Calculated properties

Within rev-vdW-DF2//r2SCAN+rVV10, hexafluorobutadiene adsorbed on amorphous Al2O3 with 7.2 OH per nm² (adsorbed as the whole molecule, 0.90 per square nanometre) (remark: not checked against measurements; one small patch, and a learned potential made the glass; the surface is metastable, as it has a lower form) is found to have a ΔE_ads (negative means binding) of -0.68 eV.

AlCl₃ on the unhydroxylated, clean rutile GeO₂(110) slab (adsorbed as the whole molecule, 0.93 per square nanometre) was studied in ωB97M-V//r2SCAN+rVV10 (remark: not checked against measurements; depends on the slab's thickness; counts from the monomer, though the vapour can be largely dimers), where its ΔE_ads (negative means binding) equals -2.79 eV.

CH3CHCH2 adsorbed on Al/Co-terminated CoAl(110) was studied in RPBE//rev-vdW-DF2 (remark: the same calculation in rev-vdW-DF2 missed its lab check), where its binding energy to the surface (negative if bound) equals -0.44 eV and its formation energy relative to CH₄(g) and H₂(g) equals 2.60 eV.

octafluorocyclobutane adsorbed on Si0.5Ge0.5(100)-(2×1), with one Cl on each dimer atom (coverage 0.82 per nm², intact) was studied in RPBE-D3//r2SCAN+rVV10 (remark: not checked against measurements; one random arrangement of the alloy), where its ΔE_ads (negative means binding) equals -0.13 eV.

InMe3 adsorbed on β-Si3N4(0001) with 6.0 F and 6.0 NH per nm² (adsorbed as the whole molecule, 0.67 per square nanometre) was studied in ωB97M-V//r2SCAN+rVV10 (remark: not checked against measurements), where its ΔE_ads (negative means binding) equals -0.60 eV.

CH₂F₂ on an otherwise clean Ru(0001) surface (adsorbed as the whole molecule, 0.99 per square nanometre) was studied in vdW-DF2 (remark: the same calculation in r2SCAN+rVV10 missed its lab check), where its ΔE_ads (negative means binding) equals -0.22 eV.

Within r2SCAN+rVV10, Ru(EtCp)2 adsorbed on bare β-Mo2N(001) (adsorbed as the whole molecule, 0.69 per square nanometre) (remark: this method missed its lab check; partly dissociated, with a bond stretched by over 18%; the surface is metastable, as it has a lower form) is found to have a ΔE_ads (negative means binding) of -2.39 eV.

Within rev-vdW-DF2, SiBr₂Cl₂ adsorbate on the silicon-terminated (112) face of tetragonal-phase WSi₂ (remark: this method missed its lab check) is found to have a binding energy to the surface (negative if bound) of -0.48 eV and an energy of formation from HCl(g), SiH₄(g), HBr(g) and H₂(g) of -3.55 eV.

H₂ on an otherwise clean Mo(110) surface (adsorbed as the whole molecule, 0.89 per square nanometre) was studied in RPBE (remark: the same calculation in r2SCAN+rVV10 missed its lab check; at best metastable, as a reacted form is lower in r2SCAN+rVV10), where its ΔE_ads (negative means binding) equals -0.22 eV.

Zr(NMe2)4 adsorbed on fluorinated monoclinic ZrO2(-111), with 18.0 F per nm² (adsorbed as the whole molecule, 0.75 per square nanometre) was studied in RPBE-D3//r2SCAN+rVV10 (remark: not checked against measurements; the surface is metastable, as it has a lower form; a bond of the surface opens), where its ΔE_ads (negative means binding) equals -2.08 eV.

Si₂H₆ on F/Ir(111) at an F precoverage of 11.6 atoms/nm² (simulation cell of 1.03 nm² in the surface plane) was studied in optB88-vdW//rev-vdW-DF2 (remark: the same calculation in rev-vdW-DF2 missed its lab check on clean surfaces; a pose with a barely broken bond is lower; an adsorbate has partly split; an adsorbed state may be short-lived; it may split as it lands), where its binding energy to the surface (negative if bound) equals -3.40 eV.

Within rev-vdW-DF2, adsorbed AlH₂I on Al-terminated RuAl(100) (remark: this method missed its lab check) is found to have a binding energy to the surface (negative if bound) of -2.61 eV and a formation energy, ΔE_form, using solid Al, HI gas and H₂ gas as references of -2.67 eV.

Within rev-vdW-DF2//r2SCAN+rVV10, SiH2Cl2 adsorbed on bare In0.5Ga0.5As(110) (coverage 0.69 per nm², intact) (remark: the same calculation in r2SCAN+rVV10 missed its lab check; the alloy is an ordered stand-in; at best metastable, as a reacted form is lower in r2SCAN+rVV10) is found to have a ΔE_ads (negative means binding) of -0.47 eV.

Within r2SCAN+rVV10, HfCp(NMe2)3 adsorbed on amorphous InGaZnO4 with 6.9 OH per nm² (adsorbed as the whole molecule, 0.86 per square nanometre) (remark: not checked against measurements; one small patch, and a learned potential made the glass; the surface is metastable, as it has a lower form) is found to have a ΔE_ads (negative means binding) of -2.53 eV.

methanol adsorbed on clean Cu₂O(111) (adsorbed as the whole molecule, 0.81 per square nanometre) was studied in r2SCAN+rVV10, where its ΔE_ads (negative means binding) equals -1.21 eV.

Within HSE06-D3//r2SCAN+rVV10, butanal adsorbed on amorphous SiO2 with 4.1 OH per nm² (adsorbed as the whole molecule, 0.69 per square nanometre) (remark: the same calculation in r2SCAN+rVV10 missed its lab check; one small patch, and a learned potential made the glass; the surface is metastable, as it has a lower form; at best metastable, as a reacted form is lower in r2SCAN+rVV10) is found to have a ΔE_ads (negative means binding) of -1.24 eV.

NO/NiSi(111) with mixed Ni/Si termination was studied in r2SCAN+rVV10//rev-vdW-DF2 (remark: the same calculation in rev-vdW-DF2 missed its lab check), where its binding energy to the surface (negative if bound) equals -2.98 eV and its formation energy referenced to gas-phase NH₃, H₂O and H₂ equals 1.47 eV.

CF₃COOH on bare TiO₂ anatase (101) (adsorbed as the whole molecule, 0.86 per square nanometre) was studied in RPBE-D3//r2SCAN+rVV10 (remark: not checked against measurements), where its ΔE_ads (negative means binding) equals -0.91 eV.

(2,4-dimethylpentadienyl)(ethylcyclopentadienyl)ruthenium adsorbed on TiN(111), with a full layer of O in the places of the next N (adsorbed as the whole molecule, 1.08 per square nanometre) was studied in vdW-DF2 (remark: not checked against measurements; an idealized termination; a bond of the surface opens), where its ΔE_ads (negative means binding) equals -1.72 eV.

Zr(NMe2)4 adsorbed on fluorinated monoclinic HfO2(-111), with 18.3 F per nm² (coverage 0.76 per nm², intact) was studied in HSE06-D3//r2SCAN+rVV10 (remark: not checked against measurements; the surface is metastable, as it has a lower form; a bond of the surface opens), where its ΔE_ads (negative means binding) equals -2.76 eV.

Within optB88-vdW//rev-vdW-DF2, adsorbed SiF₂I₂ on Si-terminated Mo₃Si(110) (remark: the same calculation in rev-vdW-DF2 missed its lab check; some starts fell apart, so it may be short-lived) is found to have a binding energy to the surface (negative if bound) of -1.73 eV and an energy of formation from HF(g), SiH₄(g), HI(g) and H₂(g) of -5.62 eV.

Within HSE06-D3//r2SCAN+rVV10, imidazole adsorbed on Si(100)-(2×1), with one Cl on each dimer atom (adsorbed as the whole molecule, 0.85 per square nanometre) (remark: not checked against measurements; a bond of the surface opens) is found to have a ΔE_ads (negative means binding) of -0.53 eV.

adsorbed O₃ on Rh(111) with preadsorbed CH₂CHCH₂ at 3.0 per nm² (simulation cell of 1.01 nm² in the surface plane) was studied in RPBE//rev-vdW-DF2 (remark: the same calculation in rev-vdW-DF2 missed its lab check on clean surfaces; includes a transfer of charge that depends on the cell, and is probably overstated; an adsorbed state may be short-lived; only a state on top of the layer, and a chemisorbed one may have been missed; it may split as it lands), where its binding energy to the surface (negative if bound) equals -0.37 eV.

CH₃C(CH₂)NC(CH₃)NC(CH₃)CH₃ on δ-Ni₂Si(100), Ni-terminated, in the b < a < c axis setting was studied in rev-vdW-DF2 (remark: this method missed its lab check), where its binding energy to the surface (negative if bound) equals -2.90 eV and its formation energy referenced to gas-phase CH₄, NH₃ and H₂ equals 6.27 eV.

the TMCS/Cu(111) adsorption system with a bare substrate surface (adsorbed as the whole molecule, 1.14 per square nanometre) was studied in rev-vdW-DF2 (remark: the same calculation in r2SCAN+rVV10 missed its lab check), where its ΔE_ads (negative means binding) equals -0.44 eV.

CH3NCH2 adsorbed on Si-terminated IrSi(011) (axes b < a < c) was studied in r2SCAN+rVV10//rev-vdW-DF2 (remark: the same calculation in rev-vdW-DF2 missed its lab check), where its binding energy to the surface (negative if bound) equals -2.00 eV and its formation energy referenced to gas-phase CH₄, NH₃ and H₂ equals 1.49 eV.

Within rev-vdW-DF2//r2SCAN+rVV10, AlCl₃/monolayer WS₂, freestanding (adsorbed as the whole molecule, 0.72 per square nanometre) (remark: not checked against measurements; counts from the monomer, though the vapour can be largely dimers) is found to have a ΔE_ads (negative means binding) of -0.68 eV.

Within HSE06-D3//r2SCAN+rVV10, Hf(NMe2)4 adsorbed on a free monolayer of MoS2 (coverage 0.72 per nm², intact) (remark: not checked against measurements) is found to have a ΔE_ads (negative means binding) of -1.08 eV.

Within r2SCAN+rVV10, ZnEt2 adsorbed on bare bixbyite Y2O3(111) (adsorbed as the whole molecule, 0.52 per square nanometre) (remark: not checked against measurements) is found to have a ΔE_ads (negative means binding) of -1.90 eV.

NH₂ on an otherwise clean Al(111) surface (adsorbed as the whole molecule, 0.91 per square nanometre) was studied in rev-vdW-DF2 (remark: the same calculation in r2SCAN+rVV10 missed its lab check), where its ΔE_ads (negative means binding) equals -3.24 eV.

adsorbed SiI₃N(CH₃)₂ on Si-terminated Mo₅Si₃(110) was studied in rev-vdW-DF2 (remark: this method missed its lab check), where its binding energy to the surface (negative if bound) equals -1.03 eV and its formation energy against CH₄(g), NH₃(g), SiH₄(g), HI(g) and H₂(g) equals -1.69 eV.

Within HSE06-D3//r2SCAN+rVV10, HCl adsorbed on bare zinc-blende ZnS(110) (adsorbed as the whole molecule, 0.82 per square nanometre) (remark: the same calculation in r2SCAN+rVV10 missed its lab check) is found to have a ΔE_ads (negative means binding) of -0.60 eV.